First-principles data

formula	symmetry	system	method	remark	result
amorphous SiO2 with 4.1 OH per nm²	-	band of the O-C stretch of CH3 bonded to O (3 modes per cell) at the reacting site after the step O-H* + Si(nPr)(OMe)3 → O-Si(nPr)(OMe)2* + MeOH, 1.5 nm² cell	GGA-PBEsol	not checked against measurements; one small patch, and a learned potential made the glass; another conformer than in r2SCAN+rVV10; the product may have lower forms; rough, from few k-points	per-cell infrared absorption intensity summed over x and y in the surface plane 520 km/mol
monoclinic HfO2	P21/c	In on Hf's site next to Lu on Hf's site, charge -1, spin 1/2, about C1 symmetry, nucleus: Hf with 7 O at 2.05 to 2.21 Å, 2.1 Å from the atom with the most spin	PBEsol on HSE06 geometries	this charge is never the stable one	site spin magnetisation (Voronoi-cell integration) -0.012 electrons